First-principles data

[GGA-PBEsol] CoMnNi3Pd3 (P4mm), vanadium substituting for Mn, 1/4 substitution: near-Fermi-level density of states (DOS, window half-width ≈ 0.4 eV) = 1.211 states/eV per atom, electron spin polarization in an energy window around EF = -44.58 %, net spin magnetisation per cell = 26.89 μB, highest spin magnetic moment among all atomic sites = 3.445 μB